* IrPdZnGa in P4mm: r²SCAN shear modulus 64.6 GPa, Young modulus 175 GPa, ν 0.35, density ρ 13 g/cm³, incompressibility K 197 GPa, AU 1.3
* tetragonal BaMg2IrGa in P4/mmm: r²SCAN B0 62 GPa
* tetragonal La2CoSb4 in P-4m2: r²SCAN+rVV10 n(La 5d) per atom summed over filled states 2.2, n(La 4f) per atom summed over filled states 0.2, EF-referenced center of mass of the occupied La 4f partial DOS -1.51 eV, n(Co 3d) per atom summed over filled states 7.8, EF-referenced center of mass of the occupied Co 3d partial DOS -2.53 eV, n(Sb 5s) per atom summed over filled states 1.6
* normal spinel magnesium indium oxide: r²SCAN calculated lowest direct bandgap 2.60 eV
* EuBi2O4Cl in P4/mmm: r²SCAN average Bader volume per Eu atom 14.5 Å³, average Bader volume per Bi atom 20.1 Å³, average Bader volume per O atom 13.3 Å³, average Bader volume per Cl atom 28.8 Å³
* orthorhombic Rh2GeAs in Pmn2_1: r²SCAN interband contribution to ε2 at 0.5 eV 3.5, interband contribution to ε2 at 0.75 eV 7.1, interband contribution to ε2 at 1 eV 13, interband contribution to ε2 at 1.25 eV 18, interband contribution to ε2 at 1.5 eV 19, interband contribution to ε2 at 2 eV 21
* monoclinic Sr2CaSn8 in C2/m: r²SCAN first-neighbor distance r(Sn–Sn) 2.94 Å, Ca–Sn nearest-neighbor distance 3.15 Å, Sr–Sn nearest-neighbor distance 3.29 Å
* triclinic Ni7PdPt4 in P-1: r²SCAN N(EF) including spin-orbit coupling 1.12 per eV per atom